formula; symmetry; case; functional; result; lab value
ScAl3O6; No. 146; -; MACE-MPA-0+D3(BJ) (machine-learned potential); min. optical phonon freq. at Γ (imag. as negative) 231.1 cm⁻¹; -
Sn4S5Se3; No. 8; -; MACE-MPA-0+D3(BJ) (machine-learned potential); min. optical phonon freq. at Γ (imag. as negative) 28.38 cm⁻¹; -
2H-tungsten diselenide; -; +1.2% equibiaxial strain in (0001); PBE+D3(BJ); "min. optical phonon freq. at Γ (imag. as negative) 25.19 cm⁻¹; ε∞ (isotropic average) 13.18; n_avg (long-wavelength limit, mean over directions) 3.630"; unstrained WSe2 (P63/mmc): refractive index = 4.5 (at 589 nm, only one index listed)
Ti3Co3Ge2Si; No. 189; -; MACE-MPA-0 (machine-learned potential); min. optical phonon freq. at Γ (imag. as negative) 80.93 cm⁻¹; -
Al2PSb; No. 156; -; PBE+D4; min. optical phonon freq. at Γ (imag. as negative) 65.25 cm⁻¹; -
LiLu4GaS8; F-43m; -; PET-OMat-S (machine-learned potential); min. optical phonon freq. at Γ (imag. as negative) 47.75 cm⁻¹; -
Hg2Zn4Se3Te3; P3m1; +2.25% shear strain between [11-20] and [0001]; Stillinger-Weber (force field); min. optical phonon freq. at Γ (imag. as negative) 25.10 cm⁻¹; -
MgCdTe2; No. 122; -; PBE; "min. optical phonon freq. at Γ (imag. as negative) 41.64 cm⁻¹; ε∞ (isotropic average) 6.818"; -